When C12H12ClCuN4O4S4 (space group P-1, #2) is calculated with r2SCAN+rVV10 shifted to the HSE06 gap, the energy at which direct absorption first reaches 1 per micrometre is 3.23 eV, the theoretical excess of the optical onset over the energy gap is 0.04 eV, the energy at which direct absorption first reaches 10 per micrometre is 3.27 eV, the optical absorption coefficient for vertical transitions at a wavelength of 589 nm is 0.00 per μm and the ideal solar cell efficiency η (thickness L = 0.5 μm, direct absorption) is 2.6 %.
We ran r2SCAN meta-GGA on CaRhIn4 intermetallic (space group Cmcm, #63) and found that its hyperbolic bandwidth is 0.00 eV and its average interband dielectric loss factor ε″ over the 800–2500 nm band is 44.